{"compound": "triclinic TeO2", "space_group": "P-1", "system": "(10-1) surface, top layer O, then Te", "method": "r2SCAN+rVV10", "computed gap at face [eV]": 3.02}
{"compound": "monoclinic Cd2Mg2Te3Se", "space_group": "C2", "system": "Al at the Mg position", "method": "r2SCAN+rVV10 with HSE06 band edges", "transition level above valence band (+1/0) [eV]": 2.29, "transition level below conduction band (+1/0) [eV]": 0.03}
{"compound": "B20 MnGe", "system": "Sb as a dilute alloying solute", "method": "r2SCAN meta-GGA", "remark": "it replaces Ge", "heat of solution at saturation [eV]": 0.79, "change of volume [Å³ per solute atom]": 11.4}
{"compound": "beta-Zn2P2O7", "system": "(11-1) surface, top layer a half-occupied layer of O, then a half-occupied layer of O and P, from the bulk band edges", "method": "HSE06 hybrid DFT", "ionization energy [eV]": 10.12}
{"compound": "tetragonal ZnLaSbO", "space_group": "P4/nmm", "system": "neutral Sb vacancy defect, Sb-rich conditions", "method": "r2SCAN meta-GGA", "unrelaxed formation energy [eV]": 2.01}
{"compound": "thortveitite-type Y2Si2O7", "system": "(010) surface, top layer Y, then 2 O, from the bulk band edges", "method": "HSE06 hybrid DFT", "electron affinity [eV]": -0.31}
{"compound": "C8H6Cl2O4", "space_group": "Pnma", "system": "S on O's site, site 8d at 0.1 0.1 0.12, in equilibrium with the phases into which the crystal would decompose", "method": "r2SCAN+rVV10 with HSE06 band edges", "remark": "Its formation energy is below zero at every Fermi level, so either the crystal takes up this defect in bulk, or a competing phase that would limit it isn't listed", "formation energy with Fermi level at valence band top (charge 0) [eV]": -0.39}
{"compound": "2H delafossite AlAgO2", "system": "native Al interstitial", "method": "r2SCAN with HSE06 band edges", "remark": "further charges may be stable", "zero phonon line (electron capture at charge +2) [eV]": 1.46, "relaxation energy (electron capture at charge +2) [eV]": 0.42, "mean phonon energy (electron capture at charge +2) [meV]": 61, "lower bound on the Huang Rhys factor (electron capture at charge +2)": 6.9, "classical barrier to nonradiative capture (electron capture at charge +2) [eV]": 0.65, "emission peak if radiative (electron capture at charge +2) [eV]": 1.04}